We ran r²SCAN on r²SCAN+rVV10 geometries on a surface Hf atom (bonded to 6 O, and to F of the adsorbate; 1.1 Å below the adsorbate-free surface's top heavy atom) beside reacted hexafluorobutadiene (turned into C4HF6 (with H from the slab, on Hf and O)) on hydroxylated monoclinic HfO2(001) surface (7.6 bridging OH/nm²) (θ = 0.95 nm⁻²) (remark: other products may be lower) and found that its initial-state Bader charge of Hf (no core hole) is 2.64 e and its Bader charge on core-ionised Hf, counting the hole's positive charge is 2.80 e.